NbSnS4 (space group P-3m1), Ga substituting for Sn, 1 in 4 | MACE-MPA-0 (machine-learned potential) (remark: doubtful: it includes the strain energy of another functional's geometry) | substitution energy E_sub 0.0 eV
hcp lutetium (11-20), t_film = 5.3 Å | PBE | E_surf 1.1 J/m²